Computed values

Mo(acac)3 adsorbed on Mo(110) precovered with 3.4 C2H5 per nm², 1.75 nm² cell, acac: acetylacetonate by rev-vdW-DF2 -> net QTAIM charge on the adsorbate -3.08 e, adsorbate-induced work function change -0.07 eV, largest harmonic frequency of the adsorbed species 3136 cm^-1
atomic H adsorbed on Ru(10-15) precovered with 0.6 cymene per nm², 1.69 nm² cell, cymene: p-cymene by rev-vdW-DF2 (remark: the search may have missed a lower arrangement of the layer) -> net QTAIM charge on the adsorbate -0.29 e, adsorbate-induced work function change 0.08 eV, largest harmonic frequency of the adsorbed species 1300 cm^-1